First-principles data

[r²SCAN-L] TlSrO₆I (#149) (remark: doubtful): hole mass (harmonic mean over directions) = 5.513 m_e
[optB88-vdW] C10H18Br2N4S2Sn (P-1), -1.2% uniaxial strain along [010] (remark: doubtful: the cell's symmetry or starting geometry may have kept it from a lower structure): hole mass (harmonic mean over directions) = 4.395 m_e
[LDA+U] RhCuCs₂F₆ (#225): hole mass (harmonic mean over directions) = 4.431 m_e
[r2SCAN meta-GGA] CsInZnF6 (P312) (remark: doubtful): hole mass (harmonic mean over directions) = 6.219 m_e
[SCAN] KIBr₂ (#166): hole mass (harmonic mean over directions) = 2.084 m_e
[TM] SO₂ (#41), pressurized to 0.5 GPa: hole mass (harmonic mean over directions) = 2.000 m_e
[WC] BeCs₄AsP (#160): hole mass (harmonic mean over directions) = 1.074 m_e
[r²SCAN-L] ordered PbI₁.₅Br₀.₅ (#164): hole mass (harmonic mean over directions) = 1.050 m_e